Crystal; System; Theory; Remark; Result
PF₃/Ru(0001); -; optB88-vdW//rev-vdW-DF2; the same calculation in rev-vdW-DF2 missed its lab check; "adsorption energy (negative if bound) -1.80 eV; formation energy (against HF(g), PH3(g) and H2(g)) -3.34 eV"
PhSH adsorbed on amorphous SiO2 with 2.1 OSiMe3 and 2.1 OH per nm²; not dissociated, surface concentration 0.69E14 cm-2; rev-vdW-DF2//r2SCAN+rVV10; "not checked against measurements; one small patch, and a learned potential made the glass"; adsorption energy (negative if bound) -0.58 eV
SiH₃(NiPr₂) on amorphous HfO₂ with 6.7 OH/nm²; not dissociated, surface concentration 0.84E14 cm-2; RPBE-D3//r2SCAN+rVV10; "not checked against measurements; one small patch, and a learned potential made the glass"; adsorption energy (negative if bound) -0.97 eV
SiI₄ on the hydroxylated (0001) face of alpha-phase Al₂O₃ bearing 15.3 bridging OH nm⁻²; not dissociated, surface concentration 0.73E14 cm-2; rev-vdW-DF2//r2SCAN+rVV10; not checked against measurements; adsorption energy (negative if bound) -0.56 eV
EtOH adsorbed on Si(111), with one CH3 on each top Si atom; not dissociated, surface concentration 0.87E14 cm-2; HSE06-D3//r2SCAN+rVV10; not checked against measurements; adsorption energy (negative if bound) -0.22 eV
HCOOH adsorbed on Mo(110) precovered with 5.3 Cl per nm²; 1.12 nm² cell; r2SCAN+rVV10//rev-vdW-DF2; "the same calculation in rev-vdW-DF2 missed its lab check on clean surfaces; the layer rearranges into a higher form than its reference, and a lower one may exist"; "adsorption energy (negative if bound) -1.22 eV; change in adsorption energy from the clean surface (positive if weaker) 0.71 eV"
IrCp(CO)2 adsorbed on Al/Ir-terminated IrAl(110); -; optB88-vdW//rev-vdW-DF2; the same calculation in rev-vdW-DF2 missed its lab check; "adsorption energy (negative if bound) -2.76 eV; formation energy (against Ir(s), CH4(g), H2O(g) and H2(g)) 7.36 eV"
WF₃/W(110); -; rev-vdW-DF2; this method missed its lab check; "adsorption energy (negative if bound) -5.45 eV; formation energy (against W(s), HF(g) and H2(g)) -3.10 eV"
HNMe2 adsorbed on GaN(0001), with OH on three in four of the top Ga atoms and H2O on the rest; not dissociated, surface concentration 0.95E14 cm-2; RPBE-D3//r2SCAN+rVV10; "not checked against measurements; the slab has an unscreened polarization field; the surface is metastable, as it has a lower form; at best metastable, as a reacted form is lower in r2SCAN+rVV10"; adsorption energy (negative if bound) -0.69 eV